SnGe6C (space group P3m1, trigonal), uniaxial [0001] strain of +2.25%, laterally clamped / DFT (LDA) / DOS within ~0.2 eV of EF 0.253 states/eV per atom / strain energy Es 5.715 meV per atom / uniaxial stress (+ tensile, − compressive) 3.746 GPa
α-Sr2VO4 (space group I4/mmm, tetragonal), biaxial ε∥ = +1%, (001) plane / DFT-PBEsol / DOS within ~0.2 eV of EF 0.362 states/eV per atom / spin polarisation in the vicinity of the Fermi level 83.33 % / highest spin moment of any atom 0.635 Bohr magnetons / strain energy Es 2.400 meV per atom / average in-plane stress (tensile positive) 2.727 GPa